DFT results

Calculations on ThNi2Be2 (space group I4/mmm) with r2SCAN yield an E_form of -0.3 eV per atom.